DFT results

GaTiV2N2 (P63/mmc) / DFT-r2SCAN / ΔEf -1.25 eV per atom
Pd₅B₂ (C2/c) / DFT-r2SCAN / density 10.57 g/cm^3 / ΔE vs. competing phases 8 meV per atom / cohesive energy (E_coh) 4.96 eV per atom / N(EF) 0.31 per eV per atom [lab value: density = 10.684 g/cm³ (X-ray)]
CrOF₃(101) slab (P4₁) / r2SCAN+U+rVV10 (remark: may be polar) / γ_surf 0.39 J/m²
Li₂PbGeTe₄ (I4̄2m) / r2SCAN+rVV10 (remark: with spin-orbit coupling) / ΔE vs. competing phases 41 meV per atom
Cu₂HgAl₂Te₅ (C222₁), hydrogen interstitial (Hᵢ) / the study of a defect in HSE06 (with r2SCAN+rVV10's lattice and size correction) / donor ionisation energy EC − ED calculated with HSE06 1.13 eV / HSE06 acceptor ionisation energy of the defect, measured from the top of the valence band 0.56 eV / HSE06 trap depth of the deepest defect level, relative to the nearest band edge 0.56 eV / E_f(H_i⁺, EF = E_VBM) from HSE06 referenced to H₂(g) 1.34 eV
Y₁₀Pt₅Bi (Aea2) / DFT-r2SCAN / V/N 25.7 A^3/atom
Ag20Ge10OS20 (P-1), (1-10) surface / DFT-r2SCAN / valence band maximum below the vacuum level 4.71 eV
Ta4NbC5 (P-3m1) / DFT-r2SCAN / density 13.08 g/cm^3 / ΔE vs. competing phases 3 meV per atom / cohesive energy (E_coh) 8.32 eV per atom / N(EF) 0.24 per eV per atom
half-Heusler ZrRuTe / DFT-HSE06 / theoretical smallest direct band-gap energy Eg,dir 1.75 eV / bandgap calculated with spin–orbit coupling (SOC) 1.70 eV
Nb₃Hg (P4/nmm) / DFT-r2SCAN / net spin moment 0.00 μB/atom
BaSi₅BO₂N₇ (P1) / DFT-r2SCAN / theoretical bandgap energy 4.61 eV
Zr₁₂Sn₂TcSiO₃₂ (P1) / DFT-r2SCAN / V/N 11.6 A^3/atom